gas-phase dissociative ionization e⁻ + Ru(dmbd)(CO) → Ru(dmbd)⁺ + CO + 2 e⁻, dmbd: 2,3-dimethylbutadiene
functional: r²SCAN-D4//ωB97X-D3(BJ)
remark: not checked against measurements
E_th (thermochemical, 0 K): 8.63 eV